Calculated properties

Q: What does LDA give for tetragonal W-Co-Zn compound WCo2Zn in P4/mmm?
A: The density of states within about 0.2 eV of the Fermi level is 0.685 states/eV per atom and the mean Fermi velocity is 4.180 10⁵ m/s.